Formula; Functional; Remark; Thermodynamic threshold (T = 0 K) [eV]
the gas-phase ion-pair formation e⁻ + Si(CH2Ph)Cl3 → SiCl3⁻ + CH2Ph⁺ + e⁻; PBE0-D3(BJ)//ωB97X-D3(BJ); not checked against measurements; 7.78